Simulation summary

We ran r²SCAN on the Mn-O pair (Mn on Mo's site and interstitial O) in Mo (Im-3m) (108-site supercell, 1.88 Å apart, sharing no host neighbours, O beside 5 Mo) (remark: the functionals find different magnetic states; this functional magnetizes the host in some of these cells, perhaps spuriously) and found that its Mn site moment, m(Mn) is 3.27 μ_B and its O site moment, m(O) is 0.02 μ_B.

When the reaction Ti(OiPr)4 → Ti(OiPr)3* + OiPr* (dissociative adsorption) on bare Ge(100), with buckled dimers (p(2×2)) (1.28 nm² cell) is calculated with HSE06-D3(BJ)//r2SCAN+rVV10 (remark: not checked against measurements), the binding energy before reaction (negative if bound) is -2.02 eV, the ΔE_rxn from the separated reactants to the product is -2.02 eV and the reaction energy at the most stable site found, from separated reactants to product is -2.26 eV.

When an O atom (bonded to 4 In; 3.05 Å from the defect) at an O vacancy (charge +2; the missing O was bonded to 2 In and 1 Ga; nearest metals Ga at 2.0 Å, In at 2.3 Å, In at 2.6 Å, Ga at 2.9 Å and Ga at 3.7 Å) in amorphous InGaO_x (In/Ga = 2/1) is calculated with HSE06 on r2SCAN geometries (remark: such values missed their lab check; a learned potential made the glass), the C_Q(¹⁷O) is 2.08 MHz.

We ran HSE06 on a Si–Mg defect pair (Si_C–Mg_Si) in 4H-carborundum (P63mc, no. 186) (4H polytype, charge -1, spin 1/2, on the quasi-cubic site of C and the quasi-cubic site of Si, about C3v symmetry, nucleus: C with 4 Si at 1.87 to 1.89 Å, 5.8 Å from the atom with the most spin, mean of 6 alike) and found that its ¹³C isotropic hyperfine parameter a_iso is 1.73 MHz, its axial component b of the carbon-13 hyperfine tensor (A∥ = a + 2b) is 0.33 MHz, its net spin within the atom's Voronoi cell is 0.003 electrons and its integrated p spin density inside the atomic PAW sphere is 0.001 electrons.

We ran r²SCAN on interstitial H near the HfO2/In-terminated InP(001) interface (4.3 Å into the amorphous HfO2 from interface 1, the upper cation-terminated (001) face of InP against HfO2, bonded to 1 O at charge +1, bonded to 3 Hf at charge -1, Fermi level at the VBM of InP, against H2 molecules) (remark: one site in one model; includes a wider rearrangement of the stack; not checked against measurements) and found that its E_form(q = +1) is -1.31 eV.

We ran r2SCAN ΔSCF on a Zn atom (neighbours O at 1.95, 1.96 and 2.00 Å; H at 1.66 Å; nearest metal Zn at 2.76 Å; 1.66 Å from the defect) at an O vacancy holding one H (charge +1; as H on metal; the missing O was bonded to 1 Ga and 3 Zn; nearest metals Zn at 1.8 Å, Zn at 2.0 Å, Zn at 2.3 Å, Ga at 2.9 Å and Zn at 3.4 Å) in amorphous In-Ga-Zn-O (In:Ga:Zn = 2:1:3) (remark: not checked against measurements; a learned potential made the glass; without the cell's charged background, about 0.2 eV higher per unit of positive charge) and found that its core-electron binding energy shift ΔCEBE of Zn 2p from the Zn mean in the defect-free film is -0.21 eV.

When a surface Hf atom (bonded to 3 O and 4 F, and to S of the adsorbate; 2.1 Å below the adsorbate-free surface's top heavy atom) beside intact adsorbed BuSH on surface-fluorinated (-111)-oriented monoclinic HfO2 (fluorine areal density 18.3 nm⁻²) (0.76 nm⁻² coverage) is calculated with r2SCAN ΔSCF on r2SCAN+rVV10 geometries (remark: its lab check passed, but had no case like this; the surface is metastable, as it has a lower form; its calibration, in a metal, may not carry over; a bond of the surface opens; less sure, as electrons probably drifted into a level that the hole pulls down; less sure for a transition metal in a compound), the Hf 4f7/2 core-level binding energy (CLBE, from the surface's pre-adsorption vacuum level, aligned to one measured peak) is 24.62 eV.

We ran r²SCAN on a •N=Si2 center near the Si3N4 interface with polar Al0.25Ga0.75N surfaces (5.3 Å into the a-Si3N4 layer from interface 1 with the (0001) metal face of Al0.25Ga0.75N) (remark: one site in one model; the same calculation in HSE06 missed its lab check) and found that its thermodynamic charge transition level ε(+1/0) referenced to the Al0.25Ga0.75N valence band maximum is 1.17 eV and its thermodynamic charge transition level ε(0/-1) referenced to the Al0.25Ga0.75N valence band maximum is 1.60 eV.

We ran r²SCAN on Pt incorporated on the Zn sublattice (Pt_Zn) in zinc(II) oxide (net spin moment: 0 μB for charge 0, 1 μB for charge -1, metastable defect configuration for charge 0) (remark: one charge would lose its carrier to a band; from an extrapolated curve; such values missed their lab check) and found that its E_rel (q = -1, from the q = 0 geometry) is 0.72 eV and its Huang–Rhys S of the final charge state -1 after a vertical transition at the geometry of charge state 0 is 28.

We ran r²SCAN on a Ga atom (bonded to 4 O; 3.06 Å from the defect) at interstitial H (charge -1; as H on metal; nearest metals Zn at 1.6 Å, In at 1.9 Å, In at 2.8 Å, Ga at 3.1 Å and In at 3.4 Å) in amorphous In-Ga-Zn-O (In:Ga:Zn = 3:2:1) (remark: not checked against measurements; a learned potential made the glass; usually not the lowest form at this charge; includes a lasting rearrangement of the glass; without the cell's charged background, about 0.2 eV higher per unit of positive charge; with the core hole its sign may differ) and found that its Ga 1s binding energy shift without final-state effects, relative to the Ga average in the defect-free film is -0.26 eV and its initial-state chemical shift of the Ga 1s XPS binding energy from the same atom's defect-free value is -0.21 eV.

When a Si vacancy near the interface of nitrided SiO2 on Si(110) (2.7 Å into the Si from interface 1, Si coordination 4) is calculated with HSE06 (remark: one site in one model; the defect moves or rebonds away from this site; its rebonding leaves an atom further out short of a bond), the spin-only total magnetic moment of the supercell, charge state 0 is 0.00 μ_B and the d_min(Si–Si) across the vacancy, q = 0 is 2.35 Å.

We ran r2SCAN+rVV10 on the band of the O-H stretch of weakly hydrogen-bonded OH bonded to Si (the higher in wavenumber of 2 such; one mode per cell) at the reacting site before the step O-HfI3* + H2O → O-HfI2(OH)* + HI (earlier: HfI4 binds at O-H and loses I as HI) on low-cristobalite SiO2(101) (single-silanol coverage: 4.9 nm⁻²) (simulation cell of 1.6 nm²) (remark: not checked against measurements) and found that its infrared intensity per cell for polarization perpendicular to the surface is 2.6 km/mol.